* free-standing rutile (P42/mnm) TiO2(110) slab with 6 cation layers, bare: HSE06 on r2SCAN+rVV10 geometries (remark: not checked against measurements; these methods wrongly put other TiO2 phases below rutile) energy above the bulk P42/mnm rutile phase 101.6 meV per cation